Crystal  Space group  Case  Method  Remark  Result  measured
orthorhombic CsTlCu2Cl4  #23  -  r²SCAN  -  average volume per atom 31 Å³ per atom  -
tetragonal Cs4CrS4  #121  -  GGA-PBEsol  -  maximum atom-resolved spin moment 1.851 μ_B  -
orthorhombic LaCoO3  #62  (001) facet, 5.4 Å thick  PET-OMat-S (machine-learned potential)  -  surface energy per unit area 0.8 J/m2  -
cubic ScCo4Au  #216  -  r²SCAN  -  near-Fermi-level density of states (DOS, window half-width ≈ 0.4 eV) 0.974 states/eV per atom; spin polarisation of the electronic states near the Fermi level -64.77 %; maximum atom-resolved spin moment 1.792 μ_B  -
hexagonal Mg3Zr4  #176  Sn atom occupying a Mg lattice site, 1 out of 12  LDA  doubtful: it includes the strain energy of another functional's geometry  energy of substitution -1.1 eV  -
orthorhombic InBi3S2SeTe3  #44  -  MACE-MPA-0 (machine-learned potential)  -  enthalpy of formation -0.1 eV per atom  -
monoclinic Au5Zn2Al2  #12  (001) facet, 5.2 Å thick  HSE06  -  near-Fermi-level density of states (DOS, window half-width ≈ 0.2 eV) 0.250 states/eV per atom  -
trigonal PtCoGe  #156  (11-20) facet, 4.0 Å thick  HSE06  -  calculated electronic band gap 0.0 eV  -
cubic CrRh3  #221  (311) facet, 4.5 Å thick  r²SCAN  doubtful  workfunction 4.9 eV  -
monoclinic Ga6Te3SeS2  #8  -  HLE16  -  hole effective mass (harmonic mean over directions) 0.547 m_e  -
α-Ga2O3  -  Se atom occupying a Ga lattice site, 1 out of 16  r2SCAN+D3(BJ)  -  calculated maximum gap around the Fermi energy 1.243 eV; calculated energy gap between occupied and unoccupied states 1.243 eV  undoped Ga2O3 (α, corundum, R-3c): band gap 5.1 eV
tetragonal ScPd2Cu  #139  (100) facet, 8.0 Å thick  LDA  -  workfunction 4.0 eV  -
monoclinic PdAu6In2  #12  (010) facet, 8.2 Å thick  r2SCAN+SOC  doubtful  near-Fermi-level density of states (DOS, window half-width ≈ 0.2 eV) 0.293 states/eV per atom  -
Sc6CoNiIn4  I4/mmm  -  MACE-MPA-0 (machine-learned potential)  -  enthalpy of formation -0.4 eV per atom  -
tetragonal Mg2LaPd2  #139  (100) facet, 4.1 Å thick  r²SCAN  -  ⟨d_NN⟩ 2.689 angstrom; geometric slab thickness excluding atomic radii 2.281 angstrom; minimum atomic pair distance r_min 2.634 angstrom  -
monoclinic In5Al2P4Sb3  #8  neutral Sb-on-In antisite (site 1 of 5), vs. pure elements, 42 atoms/cell  PET-MAD-S 1.6 (machine-learned potential)  -  formation energy E_f 1.6 eV  -
tetragonal RuIr3  #123  Pd atom occupying an Ir lattice site (next to 8 Ir and 4 Ru), 1 out of 24  GGA-PBEsol  -  energy of substitution 0.5 eV  -
rhombohedral CoGe  #166  -  GGA-PBEsol  -  c13 147.8 GPa; c33 227.3 GPa; c44 25.77 GPa; maximum atom-resolved spin moment 0.688 μ_B; polycrystalline Poisson's ratio ν (Hill average) 0.421; longitudinal wave velocity of the polycrystalline aggregate 4.822 km s⁻¹  -
monoclinic InSbS3  #12  two-dimensional structure, 1-layer  SevenNet-l3i5+D3(BJ) (machine-learned potential)  -  enthalpy of formation -0.4 eV per atom  -
tetragonal FePt2  #141  -  MEAM (force field)  -  average volume per atom 14 Å³ per atom  -
monoclinic YFe2O4  #12  neutral O vacancy (next to 1 Fe), periodic cell with 28 atoms  HSE06  doubtful: a label or description may not fit the structure that was computed  calculated maximum gap around the Fermi energy 1.153 eV; calculated energy gap between occupied and unoccupied states 0.462 eV; net magnetic moment of the simulation cell (spin only) 0.000 μ_B; maximum atom-resolved spin moment 3.974 μ_B  -
monoclinic K2HSBr  #11  Ca atom occupying a K lattice site (7-fold site), 1 out of 12  GGA-PBEsol  -  mean dopant–neighbour distance over the 7 closest atoms 2.908 angstrom; relative change in mean atomic volume 0.897 %  -
ilmenite-type ZnSiO3  -  (11-20) facet, 7.1 Å thick  LDA  -  calculated min. direct gap 2.888 eV  -
CaCu5-type YFe5  #191  Sc atom occupying an Y lattice site, 1 out of 6  GGA-PBEsol  -  near-Fermi-level density of states (DOS, window half-width ≈ 0.4 eV) 0.987 states/eV per atom; spin polarisation of the electronic states near the Fermi level 0.93 %; net magnetic moment of the simulation cell (spin only) 53.21 μ_B; maximum atom-resolved spin moment 2.020 μ_B  -